At the PBE0-D3(BJ) level, the gas-phase reaction AlCl2(NH2) → AlCl(NH2) + Cl shows a R(Al-Cl_LG) in the reactant, LG = leaving group of 2.081 Å, a summed Wiberg-Mayer bond order to the departing ligand of 0.94, a relaxed force constant of the cleaved bond, before cleavage of 270 N/m, a Q$_{Bader}$(L), L = leaving ligand, reactant geometry of -0.82 e and a vertical electronic dissociation energy (unrelaxed fragments) of 491 kJ mol⁻¹.